[PBEsol] TiVZn4 in P4/mmm, (110) surface, 7.7 Å film: electronic DOS in a window of about ±0.2 eV centered on the Fermi energy = 0.710 states/eV per atom, spin polarization near the Fermi level = -8.19 %, max. atomic spin moment m_s = 0.771 Bohr magnetons
[HSE06] Sn2La2Sr in P4/mbm, (100) surface, film thickness 4.5 Å: electronic DOS in a window of about ±0.2 eV centered on the Fermi energy = 0.835 states/eV per atom
[r²SCAN] MoW5 in P4/mmm, (110) surface, film thickness 8.9 Å (remark: doubtful): electronic DOS in a window of about ±0.2 eV centered on the Fermi energy = 0.781 states/eV per atom
[HSE06] Y2HfGa2 in P4/mbm (remark: doubtful): electronic DOS in a window of about ±0.2 eV centered on the Fermi energy = 0.415 states/eV per atom